Computed values

crystal & symmetry & case & method & remark & result & observed \\
\hline
Cd$_6$Hg$_{12}$Zn$_3$Te$_{19}$I$_2$ & #8 & short dopant–dopant distance & r²SCAN & - & lattice parameter a 8.040 Å; cell length b 14.12 Å; unit-cell edge length c 26.41 Å; d$_{min}$(I–I) 4.308 Å & - \\
InGa$_2$AlS$_6$(001) slab & #15 & d$_{slab}$ = 9.3 Å & HSE06 & - & theoretical smallest valence-to-conduction band gap at the same k-point 2.650 eV & - \\
LiCd$_2$AlSe$_4$ & #82 & neutral Li-on-Cd antisite (Li$_{\mathrm{Cd}}$) (site 2 of 2), 40-atom supercell & PBEsol & - & mean radial displacement of the defect's first coordination shell (positive outward) -0.090 Å; largest host-atom relaxation distance 0.100 Å & - \\
BaGdO$_2$(11-20) slab & #166 & d$_{slab}$ = 5.3 Å & PBEsol+SOC & - & density of states within about 0.2 eV of the Fermi energy 0.727 states/eV per atom; max. atomic spin moment m$_s$ 6.751 Bohr magnetons; maximum magnitude of the site-projected orbital moment 0.101 Bohr magnetons & - \\
LaRhIn(10-10) slab & #189 & d$_{slab}$ = 19.6 Å & MS0 & - & density of states within about 0.2 eV of the Fermi energy 0.681 states/eV per atom & - \\
MgPd$_2$Ga(110) slab & #225 & d$_{slab}$ = 8.7 Å & HSE06 & doubtful: it includes the strain energy of another functional's geometry & surface formation energy 1.05 J/m² & - \\
SrRhAl$_4$Si$_2$ & #123 & - & PBEsol & - & density of states within about 0.4 eV of the Fermi energy 0.239 states/eV per atom & - \\
ScZrGe & P4/nmm & (001) surface, 15.0 Å film & r²SCAN & - & surface formation energy 1.00 J/m² & - \\
Mg5ZnGa2 & P63/mmc & - & r²SCAN+SOC & - & density of states within about 0.4 eV of the Fermi energy 0.251 states/eV per atom & - \\
LuCuSi & P63/mmc & Ca substituting for Lu, 1 in 8 & r²SCAN & - & density of states within about 0.4 eV of the Fermi energy 0.283 states/eV per atom & - \\
CaAg$_6$In$_6$ & #12 & Ag-site Zn (Zn$_{\mathrm{Ag}}$) (site 1 of 2), 1 out of 12 & r²SCAN & - & lattice parameter a 11.33 Å; cell length b 9.685 Å; unit-cell edge length c 5.753 Å; mean dopant-site bond length (CN = 10) 2.910 Å; relative change in volume per atom -0.487 % & - \\
ScGa4AlN6 & P3m1 & neutral N vacancy (site 4 of 6), 36-atom cell & SCAN+rVV10 & - & theoretical max. energy gap near E$_F$ 1.135 eV; theoretical ε(lowest unoccupied) − ε(highest occupied) 0.652 eV & - \\
Rb$_2$KNbO$_4$ & #121 & - & r²SCAN0 & - & theoretical max. energy gap near E$_F$ 5.673 eV; theoretical ε(lowest unoccupied) − ε(highest occupied) 5.673 eV & - \\
chalcopyrite-type zinc tin diphosphide & - & Zn-site Zr (Zr$_{\mathrm{Zn}}$), 1 out of 10 & r²SCAN+D3(BJ) & - & theoretical max. energy gap near E$_F$ 0.846 eV; theoretical ε(lowest unoccupied) − ε(highest occupied) 0.145 eV & undoped ZnSnP2 (I-42d): band gap = 1.66 eV \\
NdPtIn & #189 & - & HSE06 & - & magnetization M 1.13 μB/atom & - \\
Sc$_3$Pd$_2$Al$_3$Si(10-10) slab & #189 & d$_{slab}$ = 12.2 Å & r²SCAN & - & theoretical band-gap energy 0.00 eV & - \\
CdZn$_5$S$_4$Te$_2$ & #156 & S-site As (As$_{\mathrm{S}}$) (site 4 of 4), 1 out of 16 & r²SCAN & - & substitutional energy 2.31 eV & - \\
InBi$_4$Te$_7$ & #164 & neutral Bi vacancy (V$_{\mathrm{Bi}}$) (site 1 of 2), 36-atom supercell & r²SCAN+D3(BJ) & doubtful: the average over energy may be far from the value at the Fermi level itself, and can even change the other way & density of states within about 0.4 eV of the Fermi energy 0.182 states/eV per atom & - \\
Ti4Al & Imma & (100) surface, 6.6 Å film & r²SCAN+D3(BJ) & - & surface formation energy 2.44 J/m² & - \\
SrPt$_2$GaGe(100) slab & #129 & d$_{slab}$ = 6.5 Å & HSE06 & doubtful & density of states within about 0.2 eV of the Fermi energy 0.292 states/eV per atom & - \\
GaAl2PSb2 & Cm & Si substituting for P, 1 in 6 & PBEsol & - & theoretical max. energy gap near E$_F$ 0.686 eV; theoretical ε(lowest unoccupied) − ε(highest occupied) 0.000 eV & - \\
BeCd$_3$Te$_4$ & #215 & - & PBEsol & - & polycrystalline longitudinal sound velocity 3.459 km/s; S-wave velocity of the polycrystalline material 1.754 km/s; elastic Debye temperature θ$_D$ 186.8 K & - \\
Fe$_5$Pt$_4$Pd(110) slab & #10 & d$_{slab}$ = 4.6 Å & r²SCAN & - & surface formation energy 1.93 J/m² & - \\
La$_2$Ni$_3$(110) slab & #64 & d$_{slab}$ = 8.8 Å & PBEsol & - & average nearest-neighbour interatomic distance 2.494 Å; slab thickness d between the centres of the outermost atoms 7.592 Å; shortest interatomic distance 2.327 Å & - \\
Nb$_2$AlC MAX phase & #194 & Al-site Ru (Ru$_{\mathrm{Al}}$), 1 out of 8 & r²SCAN+rVV10 & - & density of states within about 0.4 eV of the Fermi energy 0.419 states/eV per atom & - \\
cobaltic chloride & #148 & free-standing 2D crystal, 1L & rev-vdW-DF2 & - & heat of formation -0.76 eV/atom & - \\
FeGa3 & P42/mnm & - & PBEsol+DMFT & - & largest long-lived d-shell local moment in the paramagnetic state 0.000 Bohr magnetons; largest instantaneous d-shell moment m$_{inst}$ 1.638 Bohr magnetons & - \\
Sc$_2$In$_3$N$_5$(11-20) slab & #160 & d$_{slab}$ = 7.0 Å & optPBE-vdW & - & ionization potential 4.72 eV & - \\
CrRu$_2$(010) slab & #62 & d$_{slab}$ = 8.0 Å & MACE-MPA-0 (machine-learned potential) & doubtful & surface formation energy 2.51 J/m² & - \\
molybdenum monoboride & #15 & Mo-site Ru (Ru$_{\mathrm{Mo}}$), 1 out of 14 & HSE06 & - & density of states within about 0.4 eV of the Fermi energy 0.331 states/eV per atom & - \\
Pd$_4$CuSn(010) slab & #12 & d$_{slab}$ = 17.2 Å & SOGGA & - & work function 4.52 eV & - \\
K$_2$PtSb$_2$(100) slab & #63 & d$_{slab}$ = 10.3 Å & HISS & doubtful: the cells may differ in a second way, such as a distortion that only some of them made, so their differences needn't come from the stated change & theoretical band-gap energy 0.18 eV & - \\